First-principles data

rev-vdW-DF2 with spin-orbit coupling gives the AbA BcB AbA BcB AbA polytype of 5-layer WS$_2$ (sites lettered from the bottom, anions in capitals) (remark: not checked against measurements) a Γ-point valence band edge referenced to the upper vacuum level of -5.317 eV, a fraction of the VBM state localized on layer 1 from the bottom of 6 %, a fraction of the VBM state localized on layer 2 from the bottom of 27 %, a fraction of the VBM state localized on layer 3 from the bottom of 35 %, a fraction of the VBM state localized on layer 4 from the bottom of 27 % and a fraction of the VBM state localized on layer 5 from the bottom of 6 %.

r2SCAN+rVV10//rev-vdW-DF2 gives the reaction CHC(O)CHCC(C)CC* + O* → CCC(C)CCHC(C)O* + OH* on Ru(10-11) (remark: not checked against measurements) a ΔE of reaction with adsorbates at infinite separation of 0.43 eV.

B3LYP-D4/C-PCM predicts that the first intermediate in the aqueous cleavage of the Si-As bond of Si(OH)3-AsH2 (a cluster model of arsenic-doped silicon) by HF (3 further explicit waters, etchant at 1 mol/L, associative path; at this point: adduct) has a Si-As bond distance (bond to the leaving group) of 2.397 Å, a Si–F bond distance (new bond) of 1.749 Å and an angle between the newly formed bond and the leaving-group bond of 88 deg.

r2SCAN+rVV10 gives C2H5OH adsorbed on bare W(110) (coverage 0.88 per nm², intact) a minimum O-W distance between adsorbate O and surface W of 2.20 Å and a largest change in C–O bond distance upon adsorption of 0.032 Å.